{"formula": "1H-AlCaSi", "xc": "PBE", "net magnetization [μ_B/atom]": 0.00}
{"formula": "AgYTe2", "sg": "R-3m", "xc": "r²SCAN+rVV10", "net magnetization [μ_B/atom]": 0.00}
{"formula": "YKRb2F6", "sg": "R-3", "xc": "r²SCAN", "net magnetization [μ_B/atom]": 0.00}
{"formula": "LiFeNiGe", "sg": "F-43m", "xc": "r²SCAN", "net magnetization [μ_B/atom]": 0.00}
{"formula": "alpha-HfNBr", "xc": "r²SCAN+rVV10", "net magnetization [μ_B/atom]": 0.00}
{"formula": "TaBiRb2O6", "sg": "Fm-3m", "xc": "HSE06", "net magnetization [μ_B/atom]": 0.00}
{"formula": "NbFe2HgO6", "sg": "P-1", "xc": "r²SCAN+U", "net magnetization [μ_B/atom]": 0.00}
{"formula": "Cu2Ba3Rb2Sb2S10", "sg": "C2/m", "xc": "r²SCAN+rVV10", "net magnetization [μ_B/atom]": 0.00}
{"formula": "InPd2Sm", "sg": "Fm-3m", "xc": "r²SCAN", "remark": "4f moments left out", "net magnetization [μ_B/atom]": 0.00}
{"formula": "OsRh2NaO6", "sg": "C2/m", "xc": "r²SCAN", "net magnetization [μ_B/atom]": 0.30}
{"formula": "Ac2HAsO2", "sg": "Cm", "xc": "r²SCAN", "net magnetization [μ_B/atom]": 0.00}
{"formula": "alpha-MoSi2", "sg": "I4/mmm", "xc": "PBEsol", "net magnetization [μ_B/atom]": 0.00}